{"formula": "Al2Ru", "sg": "Fm-3m", "xc": "PBE", "enthalpy of formation [eV/atom]": -0.32}
{"formula": "NbTi2Si2Ge", "sg": "P2/m", "xc": "r²SCAN", "enthalpy of formation [eV/atom]": -0.46}
{"formula": "LaCuPS", "sg": "P4/nmm", "xc": "PBEsol", "enthalpy of formation [eV/atom]": -1.10}
{"formula": "FeVO4 (iron vanadate)", "sg": "Immm", "xc": "PBE", "enthalpy of formation [eV/atom]": -1.80, "measured": "FeVO4 (P-1): formation enthalpy -277.72 kcal/mol (298 K)"}
{"formula": "HfVO4", "sg": "I41md", "xc": "revPBE", "remark": "doubtful: it includes the strain energy of another functional's geometry", "enthalpy of formation [eV/atom]": -2.70}
{"formula": "ScInAl2N4", "sg": "P4/mmm", "xc": "PET-OMat-S (machine-learned potential)", "enthalpy of formation [eV/atom]": -0.83}
{"formula": "TiO2 (titanium dioxide)", "sg": "Fd-3m", "xc": "PBEsol", "enthalpy of formation [eV/atom]": -3.04, "measured": "TiO2 (phase not stated): formation enthalpy -939.7 kJ/mol (298.15 K)"}
{"formula": "Cd5S3Se2", "sg": "R3m", "xc": "PET-MAD-S 1.6+D3(BJ) (machine-learned potential)", "enthalpy of formation [eV/atom]": -0.80}
{"formula": "ZnGeO3 (zinc metagermanate)", "sg": "R32", "xc": "vdW-DF-cx", "remark": "doubtful: it includes the strain energy of another functional's geometry", "enthalpy of formation [eV/atom]": -1.61}
{"formula": "NbW", "sg": "Cmmm", "xc": "PBEsol", "remark": "doubtful: it includes the strain energy of another functional's geometry", "enthalpy of formation [eV/atom]": -0.05}
{"formula": "Al4P2AsSb", "sg": "R3m", "xc": "PBE+D3(BJ)", "remark": "doubtful: it includes the strain energy of another functional's geometry", "enthalpy of formation [eV/atom]": -0.36}
{"formula": "AgCu2Co2", "sg": "R3m", "xc": "LDA", "remark": "doubtful: it includes the strain energy of another functional's geometry", "enthalpy of formation [eV/atom]": 0.34}
{"formula": "SnSiO3", "sg": "Pm-3m", "xc": "PBEsol", "enthalpy of formation [eV/atom]": -1.84}
{"formula": "ZrTiGe4O12", "sg": "C2", "xc": "PBE", "enthalpy of formation [eV/atom]": -2.11}
{"formula": "Sr3ZrHf2O9", "sg": "P4/mmm", "xc": "PBEsol", "enthalpy of formation [eV/atom]": -3.36}
{"formula": "GaKO2", "sg": "P63/mmc", "xc": "PBEsol", "enthalpy of formation [eV/atom]": -1.47}